First-principles data

Calculations on a single Al adatom on bare tetragonal W2N(001), of the β-Mo2N type with r2SCAN+rVV10 (remark: this method missed its lab check on barriers; the slab's magnetism may be an artefact; the surface is metastable, as it has a lower form) yield a hopping diffusion barrier in the easiest direction of 1.094 eV.